DFT results

Task: estimate the PBEsol result for the (11-20) surface of Mo2N (space group R-3m) (5.8 Å film).
Answer: density of states N(E) averaged over approximately EF ± 0.2 eV 0.728 states/eV per atom

Q: What does PBEsol give for the (110) face of Hf2ZrCN2 (space group I4mm) (4.5 Å slab) (remark: doubtful)?
A: The density of states N(E) averaged over approximately EF ± 0.2 eV is 0.416 states/eV per atom.

Task: estimate the PBE result for TaTiSi4 (space group F222).
Answer: density of states N(E) averaged over approximately EF ± 0.2 eV 0.255 states/eV per atom

Q: What does PBE give for the (0001) face of Au2Cu (space group P-3m1) (6.7 Å slab) (remark: doubtful)?
A: The density of states N(E) averaged over approximately EF ± 0.2 eV is 0.328 states/eV per atom.

Q: What does AM05 give for the (001) face of Ruddlesden-Popper Sr2MnO4 (6.3 Å slab) (remark: not the ground state; doubtful)?
A: The density of states N(E) averaged over approximately EF ± 0.2 eV is 0.153 states/eV per atom and the spin polarization around the Fermi energy is 99.07 %.

Task: estimate the PBE result for a (001)-oriented slab of calcium monosilicide (t ≈ 8 Å, outermost Ca atoms replaced with Ba).
Answer: density of states N(E) averaged over approximately EF ± 0.2 eV 0.513 states/eV per atom

Q: What does PBEsol give for the (10-10) face of Al2Cu (space group P-3m1) (4.9 Å slab)?
A: The density of states N(E) averaged over approximately EF ± 0.2 eV is 0.464 states/eV per atom.

Task: estimate the r2SCAN result for the (001) surface of YP (space group Fm-3m) (14.0 Å film).
Answer: density of states N(E) averaged over approximately EF ± 0.2 eV 0.047 states/eV per atom

Q: What does r2SCAN give for a (001)-oriented slab of NiFe (~8 Å slab cut parallel to {311} of the cubic parent structure, with Ru occupying the outermost Fe sites)?
A: The density of states N(E) averaged over approximately EF ± 0.2 eV is 0.865 states/eV per atom, the spin polarization around the Fermi energy is -30.62 % and the maximum atom-resolved spin moment is 2.930 μB.

Q: What does r2SCAN give for LiRuIn2 (space group Fm-3m)?
A: The density of states N(E) averaged over approximately EF ± 0.2 eV is 0.472 states/eV per atom and the mean Fermi velocity ⟨vF⟩ is 6.762 10⁵ m/s.

Q: What does r2SCAN give for the (110) face of Fe3Sn (space group Fm-3m) (8.4 Å slab)?
A: The density of states N(E) averaged over approximately EF ± 0.2 eV is 0.795 states/eV per atom, the spin polarization around the Fermi energy is -49.15 % and the maximum atom-resolved spin moment is 2.877 μB.

Task: estimate the PBEsol result for the (100) surface of TaWSi4 (space group Cmmm) (6.9 Å film).
Answer: density of states N(E) averaged over approximately EF ± 0.2 eV 0.720 states/eV per atom

Task: estimate the vdW-DF-cx result for a 2D slab of Zr2WTiSe8 (space group P2/m) (1L nanosheet).
Answer: density of states N(E) averaged over approximately EF ± 0.2 eV 0.555 states/eV per atom

Q: What does PBE give for Fe2CoNi (space group P4/mmm) (remark: doubtful: the cell's symmetry or starting geometry may have kept it from a lower structure)?
A: The density of states N(E) averaged over approximately EF ± 0.2 eV is 1.164 states/eV per atom, the spin polarization around the Fermi energy is -75.31 % and the maximum atom-resolved spin moment is 2.704 μB.

Task: estimate the RPBE result for WVO4 (space group Cmmm).
Answer: density of states N(E) averaged over approximately EF ± 0.2 eV 0.405 states/eV per atom, spin polarization around the Fermi energy 72.79 % and maximum atom-resolved spin moment 1.710 μB

Task: estimate the LDA result for the (101) surface of CuO (space group P42/mmc) (5.1 Å film).
Answer: density of states N(E) averaged over approximately EF ± 0.2 eV 0.714 states/eV per atom